Simulation summary

Crystal	Symmetry	System	Theory	Remark	Result
TaMo	Cmmm	Nb substituting for Ta, 1 in 16	DFT-PBEsol	-	density of electronic states g(E) within roughly 0.4 eV on either side of the Fermi level 0.698 states/eV per atom
α-Zr	P63/mmc	Hf substituting for Zr, 1 in 36	DFT (LDA)	-	density of electronic states g(E) within roughly 0.4 eV on either side of the Fermi level 1.083 states/eV per atom
orthorhombic CuS	Cmcm	-	DFT-PBE	-	density of electronic states g(E) within roughly 0.4 eV on either side of the Fermi level 0.334 states/eV per atom
tetragonal NZr	I4/mmm, No. 139	under -3% of biaxial strain in the (001) plane	DFT (LDA)	-	density of electronic states g(E) within roughly 0.4 eV on either side of the Fermi level 0.306 states/eV per atom
cubic C3NNb4	Pm-3m, No. 221	-	DFT (r2SCAN)	-	density of electronic states g(E) within roughly 0.4 eV on either side of the Fermi level 0.385 states/eV per atom
tetragonal Co3Cu3Fe2	P4mm, No. 99	Zn-on-Cu substitution (next to 4 Co, 4 Cu and 4 Fe), 8.33% Zn	DFT (r2SCAN)	-	density of electronic states g(E) within roughly 0.4 eV on either side of the Fermi level 0.670 states/eV per atom; spin polarization P close to the Fermi level -60.71 %; total magnetic moment per cell 43.91 μ_B; maximum local spin moment 2.933 μ_B
D022 VAl3	I4/mmm	-	DFT (LDA)	-	density of electronic states g(E) within roughly 0.4 eV on either side of the Fermi level 0.297 states/eV per atom
hexagonal MoS4Ta	P-6m2, No. 187	Nb-on-Mo substitution, 1 in 4	r2SCAN+rVV10	doubtful	density of electronic states g(E) within roughly 0.4 eV on either side of the Fermi level 0.422 states/eV per atom
trigonal HfMoSe3Te	P3m1, No. 156	-	r2SCAN+rVV10	-	density of electronic states g(E) within roughly 0.4 eV on either side of the Fermi level 0.350 states/eV per atom
C15 HfV2	Fd-3m	-	DFT (r2SCAN)	-	density of electronic states g(E) within roughly 0.4 eV on either side of the Fermi level 2.135 states/eV per atom
orthorhombic MoO9Re2	Cmmm, No. 65	neutral O vacancy (site 3 of 4), 24-atom cell	DFT-PBEsol	doubtful	density of electronic states g(E) within roughly 0.4 eV on either side of the Fermi level 0.372 states/eV per atom
NbWS4	P-6m2	Ta substituting for Nb, 11.1% Ta	PBE+D3(BJ)	-	density of electronic states g(E) within roughly 0.4 eV on either side of the Fermi level 0.348 states/eV per atom